First-principles data

[r²SCAN + spin-orbit coupling + Boltzmann transport with a constant relaxation time] Hf₅Sn₄ in P6₃/mcm, #193, r2SCAN structure (remark: the same calculation in r2SCAN missed its lab check on Hall coefficients for a constant mean free path; so anisotropic that a polycrystal's value can lie far from the mean): ordinary Hall coefficient R_0 at 295 K in a weak field parallel to a (negative for electron-like carriers) = -0.509 ×10⁻¹⁰ m³/C, low-field ordinary R_H (295 K, H ∥ c) = 3.34 ×10⁻¹⁰ m³/C, ordinary R_H at 295 K (low-field limit, directional average, negative if electron-like) = 0.773 ×10⁻¹⁰ m³/C
[r²SCAN + Boltzmann transport with a constant relaxation time] Ag₂ScAl in Fm3̄m, #225, r2SCAN structure (remark: this method missed its lab check on Hall coefficients for a constant mean free path): ordinary low-field Hall coefficient R_H at 295 K (negative for electrons) = 0.259 ×10⁻¹⁰ m³/C
[r²SCAN + Boltzmann transport with electron-phonon scattering] Pd₂Be in I4/mmm, #139 (remark: this method missed its lab check on Hall coefficients for a constant mean free path): ordinary Hall coefficient R_0 at 295 K in a weak field parallel to a (negative for electron-like carriers) = -0.792 ×10⁻¹⁰ m³/C, low-field ordinary R_H (295 K, H ∥ c) = 0.121 ×10⁻¹⁰ m³/C, ordinary R_H at 295 K (low-field limit, directional average, negative if electron-like) = -0.488 ×10⁻¹⁰ m³/C, phonon-limited Hall mobility at 295 K from direction-averaged transport coefficients = 15 cm²/(V s)
[PBEsol + Boltzmann transport with a constant mean free path] ZrSn₂ in Fddd, #70, r2SCAN structure, axes a < b < c (remark: the same calculation in r2SCAN missed its lab check; the mean Hall coefficient's sign depends on the scattering that is assumed): ordinary Hall coefficient R_0 at 295 K in a weak field parallel to a (negative for electron-like carriers) = 2.43 ×10⁻¹⁰ m³/C, low-field ordinary Hall constant at 295 K for a field applied along the b direction (positive if hole-like) = 1.57 ×10⁻¹⁰ m³/C, low-field ordinary R_H (295 K, H ∥ c) = 0.738 ×10⁻¹⁰ m³/C, ordinary R_H at 295 K (low-field limit, directional average, negative if electron-like) = 1.58 ×10⁻¹⁰ m³/C
[HSE06 + Boltzmann transport with a constant mean free path] AuGa in Pnma, #62, r2SCAN structure, axes b < a < c (remark: the same calculation in r2SCAN missed its lab check; so anisotropic that a polycrystal's value can lie far from the mean): ordinary Hall coefficient R_0 at 295 K in a weak field parallel to a (negative for electron-like carriers) = 0.301 ×10⁻¹⁰ m³/C, low-field ordinary Hall constant at 295 K for a field applied along the b direction (positive if hole-like) = -1.45 ×10⁻¹⁰ m³/C, low-field ordinary R_H (295 K, H ∥ c) = -0.363 ×10⁻¹⁰ m³/C, ordinary R_H at 295 K (low-field limit, directional average, negative if electron-like) = -0.504 ×10⁻¹⁰ m³/C
[PBEsol + Boltzmann transport with a constant relaxation time] CaPt₂Ge₂ in P4/nmm, #129, r2SCAN structure (remark: the same calculation in r2SCAN missed its lab check on Hall coefficients for a constant mean free path; the mean Hall coefficient's sign depends on the scattering that is assumed; so anisotropic that a polycrystal's value can lie far from the mean): ordinary Hall coefficient R_0 at 295 K in a weak field parallel to a (negative for electron-like carriers) = -0.294 ×10⁻¹⁰ m³/C, low-field ordinary R_H (295 K, H ∥ c) = -0.555 ×10⁻¹⁰ m³/C, ordinary R_H at 295 K (low-field limit, directional average, negative if electron-like) = -0.381 ×10⁻¹⁰ m³/C
[HSE06 + Boltzmann transport with a constant relaxation time] HfNi3 in R-3m, r2SCAN structure (remark: the same calculation in r2SCAN missed its lab check on Hall coefficients for a constant mean free path; the mean Hall coefficient's sign depends on the scattering that is assumed; so anisotropic that a polycrystal's value can lie far from the mean): ordinary Hall coefficient R_0 at 295 K in a weak field parallel to a (negative for electron-like carriers) = 5.21 ×10⁻¹⁰ m³/C, low-field ordinary R_H (295 K, H ∥ c) = 29.9 ×10⁻¹⁰ m³/C, ordinary R_H at 295 K (low-field limit, directional average, negative if electron-like) = 13.4 ×10⁻¹⁰ m³/C
[PBEsol + Boltzmann transport with a constant relaxation time] LuRu3B2 in P6/mmm, r2SCAN structure (remark: the same calculation in r2SCAN missed its lab check on Hall coefficients for a constant mean free path): ordinary Hall coefficient R_0 at 295 K in a weak field parallel to a (negative for electron-like carriers) = 1.82 ×10⁻¹⁰ m³/C, low-field ordinary R_H (295 K, H ∥ c) = 3.12 ×10⁻¹⁰ m³/C, ordinary R_H at 295 K (low-field limit, directional average, negative if electron-like) = 2.25 ×10⁻¹⁰ m³/C